When NbMo2O8 (Cm) is calculated with r²SCAN+U, the largest atomic moment is 0.33 μB, the magnetisation is 0.00 T and the lead of parallel spins over the best other order is -108 meV per magnetic atom.
We ran r²SCAN+rVV10 on LiYTe2 (P-3m1) and found that its formation energy is -1.53 eV/atom.
When rhombohedral F3 Na1 Ni1 (R3c, #161) (transition: Néel) is calculated with r²SCAN+U fit to orders, Monte Carlo, the Néel temperature by the fit to orders is 126 K. In experiments on F3 Na1 Ni1 (orthorhombic distorted perovskite, Pnma), the Néel temperature is 149 K.
When CoMoO(PO4) (C2/c) is calculated with r²SCAN+U, the calculated least direct gap is 2.77 eV.
When MoBe22 (Fd-3m) (compare: mixture) is calculated with RPBE against the same mixture, the energy in RPBE above the mixture of its competing phases is 19 meV per atom.
We ran r²SCAN+U on Mg3MnO4 (R-3m) and found that its calculated band gap is 3.40 eV.
When monoclinic Bi2 O12 Pb3 Si3 (P2$_{1}$, #4) is calculated with DFT-r2SCAN, the calculated band gap is 3.29 eV.
When orthorhombic Ce1 Si2 (Cmcm, #63) is calculated with DFT-r2SCAN, the volume is 21.7 Å³/atom.
We ran DFT-PBE on monoclinic Be2 F6 Mg1 (C2, #5) and found that its net magnetic moment is 0.00 μB/atom.
When monoclinic Au1 K2 P1 Se4 (P2$_{1}$/m, #11) is calculated with r²SCAN+rVV10, the calculated least direct gap is 0.76 eV.
When orthorhombic perovskite CaCoO$_{3}$ is calculated with DFT-r2SCAN, the largest atomic moment is 2.03 μB, the magnetisation is 0.00 T, the size of the spin polarisation at Fermi level is 0.0 % and the lead of parallel spins over the best other order is -26 meV per magnetic atom.
When monoclinic Br6 K2 Ru1 (C2/m, #12) is calculated with r²SCAN+rVV10, the formation energy is -1.13 eV/atom.
We ran DFT-r2SCAN on orthorhombic Dy1 Li2 O4 V1 (Cmmm, #65) (remark: 4f moments left out) and found that its largest atomic moment is 1.40 μB, its magnetisation is 0.00 T and its lead of parallel spins over the best other order is -79 meV per magnetic atom.
We ran r²SCAN+U on monoclinic F6 Li1 Ni1 Rb2 (C2/m, #12) and found that its density is 4.21 g/cm³ and its energy above competing phases is 8 meV/atom.
We ran DFT-r2SCAN on trigonal Cs2 F6 Hf1 (P-3m1, #164) and found that its density is 5.27 g/cm³, its energy above competing phases is -43 meV/atom and its cohesive energy is 5.17 eV/atom.
We ran DFT-r2SCAN on orthorhombic Mn2 Na1 O6 Y1 (Pmc2$_{1}$, #26) and found that its formation energy is -2.51 eV/atom.